DFT results

An ordered monolayer of the carboxylic acid C13H23F3O2 (R-COOH → RCOO* + ½ H2, R = 12,12,12-trifluorododecyl) on bare Al(111) surface (4.84 molecules per nm², 1 per cell) was studied in rev-vdW-DF2 (remark: not checked against measurements), where its work function Φ of the uncoated substrate equals 4.32 eV.

The band of the Si-O stretch of O bonded to Ga and Si (one mode per cell) at the reacting site before the step O-H* + O-Si(SiCl3)Cl2* → (O)2Si(SiCl3)Cl* + HCl (earlier: Si2Cl6 binds at O-H and loses Cl as HCl; SiCl3 = trichlorosilyl) on amorphous InGaZnO4 with 6.9 OH/nm² (1.2 nm² cell) was studied in rev-vdW-DF2 (remark: such values missed their lab check in r2SCAN+rVV10; one small patch, and a learned potential made the glass), where its harm. freq. equals 1001 1/cm.